DFT results

1. a free-standing (01-11) film of 6 cation layers cut from hexagonal (P-3m1) La2O3, indexed on a 3.9 × 3.9 × 6.1 Å cell, 2×1 cell, with 1 × (O replaced by 2 F) on each face per 55 Å² cell: r2SCAN+rVV10 (remark: not checked against measurements) surface excess stress parallel to the cell edge of length 7.86 Å (positive values indicate tension) 1.04 N/m, in-plane surface stress normal to the 7.86 Å lattice vector (positive = tensile) 0.72 N/m, absolute shear surface stress along the 7.86 Å lattice vector 0.22 N/m